Compound  System  Method  Remark  Stable charge with the Fermi level at the VBM of Ge [e]  Stable charge with the Fermi level at the CBM of Ge [e]
interstitial H near the Al₂O₃/Ge(001) interface  lower Ge(001)/Al₂O₃ interface 2, 7.0 Å into the Ge, charge +1 bonded to 2 Ge, charge -1 bonded to 1 Ge  HSE06  one site in one model; shallow levels aren't counted  1  -1